Computed values

At the MACE-MPA-0 (machine-learned potential) level, LiYSSe (R3m) shows an incompressibility of 42 GPa.
According to MACE-MPA-0 (machine-learned potential), LaYMn2Co2P4 (C222) has an incompressibility of 111 GPa.
At the DFT (PBEsol) level, Sr3Hf3Sb2P4 (P-1, triclinic) shows an incompressibility of 71 GPa.
According to HISS+SOC, CsCP (R3m, rhombohedral) has an incompressibility of 7 GPa.